formula  symmetry  method  result
MnAgZn$_{2}$  Fm-3m  r²SCAN  occupation n_3d per Mn atom 5.7; centre of gravity of the occupied Mn 3d states with respect to the Fermi energy -3.35 eV; occupation n_4d per Ag atom 9.8; centre of gravity of the occupied Ag 4d states with respect to the Fermi energy -5.54 eV; occupation n_3d per Zn atom 10; centre of gravity of the occupied Zn 3d states with respect to the Fermi energy -7.79 eV
SrCoIrP$_{2}$  I-4m2  r²SCAN  reflectivity for light of wavelength 450 nm 37 %; reflectivity for light of wavelength 550 nm 40 %; reflectivity for light of wavelength 633 nm 47 %; reflectivity for light of wavelength 650 nm 47 %
Sr$_{2}$CoTiO$_{6}$  Fm-3m  r2SCAN+U  hull distance 39 meV atom⁻¹; volumetric mass density 5.59 g/cm^3
Cs$_{6}$AmS$_{4}$  P6$_{3}$mc  r2SCAN+rVV10  conduction-band effective mass parallel to the ab plane 0.89 m0; effective mass of electrons along the crystallographic c axis 0.70 m0
KInF$_{4}$  Pnma  r²SCAN  In–F nearest-neighbor distance 2.02 Å; K–F nearest-neighbor distance 2.66 Å
C$_{14}$H$_{14}$Sn  P-1  r2SCAN+rVV10  splitting of the top two valence bands 0.21 eV
Cs2ZnSiS4  Fddd  r2SCAN+rVV10 shifted to the HSE06 gap  real part of the refractive index for E ∥ a at 589 nm 2.08; real part of the refractive index for E ∥ b at 589 nm 1.97; n (E ∥ c, λ = 589 nm) 1.97
HoPdAl  Pnma  r²SCAN  K$_{0}$ 107 GPa
Y2ScAg6  C2/m  r²SCAN  ε$_{2}$ at 0.5 eV excluding the intraband (Drude) term 70; ε$_{2}$ at 0.75 eV excluding the intraband (Drude) term 36; ε$_{2}$ at 1 eV excluding the intraband (Drude) term 30; ε$_{2}$ at 1.25 eV excluding the intraband (Drude) term 21; ε$_{2}$ at 1.5 eV excluding the intraband (Drude) term 19; ε$_{2}$ at 2 eV excluding the intraband (Drude) term 11
SrSc$_{4}$Pd$_{5}$  P4/mmm  r²SCAN  main component V$_{zz}$ of the EFG tensor at Sr -9.85 ×10²¹ V/m²; Sr quadrupolar asymmetry parameter η$_{Q}$ 0.00; Sr quadrupolar coupling constant C$_{Q}$ (absolute value) 72.6 MHz; highest zero-field quadrupole resonance frequency of the Sr nuclei 12.1 MHz
ordered ZnIn$_{0.5}$Ga$_{4.5}$  P6/mmm  r²SCAN  Drude plasma frequency 7.80 eV; Fermi velocity v$_{F}$ (rms) 11.7 ×10⁵ m/s; ρλ 9.78 ×10⁻¹⁶ Ω m²; lowest plasma frequency ω$_{p}$ 7.78 eV; max. plasma freq. 7.84 eV; ρλ along the most favorable axis 9.57 ×10⁻¹⁶ Ω m²
Ga$_{3}$VO$_{7}$  R3m  r2SCAN shifted to the HSE06 gap  direct optical absorption onset E$_{onset}$ at 1 μm⁻¹ 5.02 eV; theoretical energy difference ΔE (absorption onset minus band gap) 0.03 eV; direct optical absorption onset E$_{onset}$ at 10 μm⁻¹ 5.10 eV; direct-transition absorption coefficient α(589 nm) 0.00 per μm; limiting efficiency of a 0.5-micrometre-thick solar cell based on the direct absorption spectrum 0.0 %